Calculated properties

formula & symmetry & case & theory & defect formation energy [eV] \\
\hline
LaScGa6 intermetallic & P4/mmm & neutral N at an interstitial site, 32-atom supercell, referenced to the pure elements & r2SCAN+SOC & 0.26 \\